First-principles data

Calculations on the recoil ejection of CuH from the surface of surface obtained by adding 1.5 H atoms per nm² to bare Cu(111) (CuH kicked as a unit along the outward surface normal, shared ligands included, bound by 9 Cu-Cu and 2 H-Cu bonds, Cu 0.96 Å below the topmost atom, 0.66 nm² supercell, T = 0 K, one 4.856 eV recoil trajectory) with r2SCAN molecular dynamics yield a mag. moment on the CuH (atomic spheres, 13.99 fs) of 0.00 μB, a mag. moment on the CuH (atomic spheres, 29.39 fs) of 0.00 μB, a mag. moment on the CuH (atomic spheres, 44.79 fs) of 0.00 μB, a mag. moment on the CuH (atomic spheres, 62.39 fs) of 0.00 μB, a mag. moment on the CuH (atomic spheres, 82.19 fs) of 0.00 μB and a mag. moment on the CuH (atomic spheres, 110.79 fs) of 0.00 μB.